Computed values

anatase-type TiO₂ containing 1 interstitial Li and 1 Ti-site Y for every 16 formula units, most stable of the configurations tested, unstressed / HSE06 on r2SCAN+rVV10 geometries (remark: the same calculation in r2SCAN+rVV10 missed its lab check; the rutile cell can't hold a distortion that may lower it; these methods wrongly put other TiO2 phases below rutile) / energy relative to the rutile phase: -103.6 meV per formula unit
TiO₂ (anatase, 16 f.u.) with Ti partially replaced by 2 La and 1 W, most stable of the configurations tested, unstressed / HSE06 on r2SCAN+rVV10 geometries (remark: the same calculation in r2SCAN+rVV10 missed its lab check; the rutile cell is partly reconstructed; the rutile cell can't hold a distortion that may lower it; these methods wrongly put other TiO2 phases below rutile) / energy relative to the rutile phase: -83.1 meV per formula unit
anatase-type TiO₂ containing 1 interstitial H and 1 Ti-site Dy for every 16 formula units, most stable of the configurations tested, unstressed / DFT (PBEsol) (remark: the same calculation in r2SCAN+rVV10 missed its lab check; the rutile cell can't hold a distortion that may lower it; these methods wrongly put other TiO2 phases below rutile) / energy relative to the rutile phase: -50.8 meV per formula unit
α-PbO₂-type TiO₂ supercell of 16 formula units with 1 Ti replaced by Ga and another 1 by V, most stable of the configurations tested, unstressed / DFT (LDA) (remark: the same calculation in r2SCAN+rVV10 missed its lab check; these methods wrongly put other TiO2 phases below rutile; the α-PbO2-type cell's phonons weren't tested) / energy relative to the rutile phase: -30.9 meV per formula unit
TiO₂ (anatase, 16 f.u.) with Ti partially replaced by 3 Ta and 1 Li, most stable of the configurations tested, unstressed / HSE06 on r2SCAN+rVV10 geometries (remark: the same calculation in r2SCAN+rVV10 missed its lab check; the rutile cell can't hold a distortion that may lower it; these methods wrongly put other TiO2 phases below rutile) / energy relative to the rutile phase: -64.8 meV per formula unit
anatase-phase TiO₂ in which cerium replaces 1 of the titanium atoms in 16 formula units, unstressed / HSE06 on r2SCAN+rVV10 geometries (remark: the same calculation in r2SCAN+rVV10 missed its lab check; the rutile cell can't hold a distortion that may lower it; these methods wrongly put other TiO2 phases below rutile) / energy relative to the rutile phase: -83.8 meV per formula unit
α-PbO₂-structured TiO₂ with 1 Nd_Ti and 1 Ta_Ti substitutions in 16 formula units, most stable of the configurations tested, unstressed / DFT (LDA) (remark: the same calculation in r2SCAN+rVV10 missed its lab check; the rutile cell is partly reconstructed; the rutile cell can't hold a distortion that may lower it; the α-PbO2-type cell is partly reconstructed; these methods wrongly put other TiO2 phases below rutile; the α-PbO2-type cell's phonons weren't tested) / energy relative to the rutile phase: -72.7 meV per formula unit
anatase TiO2 with 1 Pb for Ti and 2 F for O in 16 formula units, lowest arrangement found, stress-free / r2SCAN+rVV10 (remark: this method missed its lab check; the rutile cell can't hold a distortion that may lower it; these methods wrongly put other TiO2 phases below rutile) / energy relative to the rutile phase: -70.2 meV per formula unit